Compound & Symmetry & Case & Functional & Remark & Result & lab value \\
\hline
ordered Hf$_{0.5}$Ti$_{0.5}$O$_2$ & P2/c & - & G0W0 with spin-orbit coupling & - & computed bandgap 5.18 eV & Hf0.5Ti0.5O2 (orthorhombic, Pbcn): optical gap 3.42 eV (film, annealed, indirect allowed transition, XPS Hf:Ti 0.38:0.62, optical absorption) \\
Zr$_7$Ti$_2$O$_9$ & P$\bar{6}$2m & - & r2SCAN+U & - & bulk modulus 193 GPa & - \\
Ga$_3$Mo$_4$Se$_{10}$S & P321 & - & DD-r2SCANH with spin-orbit coupling & - & DD-r²SCANH E$_g$(min. direct) − E$_g$(fundamental) 0.27 eV & - \\
Li$_4$FeIr$_2$O$_8$ & I4/mmm & - & DFT-r2SCAN & - & enthalpy of formation -1.30 eV/atom & - \\
Lu$_3$AsSeS & Imm2 & - & r2SCAN+rVV10, for the best-conducting or the mean polarisation & - & lowest plasmon energy for the most conductive or the average polarisation 2.06 eV & - \\
MgBe7Te8 & C2 & gap: G0W0 & MPB, on r2SCAN+rVV10 with the gap of G0W0@r2SCAN & - & shortest wavelength with anomalous dispersion in a waveguide 606 nm & - \\
ZrSn$_2$O$_6$ & Pnnm & - & DFT-r2SCAN & - & bulk modulus 209 GPa & - \\
NpWO$_6$ & P4/nmm & - & r2SCAN+U & the magnetic order is undecided & magnetic moment 0.00 μB per atom & - \\
GaGe$_3$PS$_6$ & R3m & - & HSEsol & - & atomic volume 24.6 Å³/atom & - \\
RbNaNb2Se4 & P-3m1 & - & r2SCAN+rVV10 & - & atomic volume 21.9 Å³/atom & - \\
V$_2$SiO$_5$ & Fddd & - & DFT-HSE06 & - & computed bandgap 2.99 eV & - \\
AlCrZr$_{12}$N$_{16}$ & P4/mmm & - & DFT-r2SCAN & - & reflectance difference between polarizations at 555 nm 0 points & - \\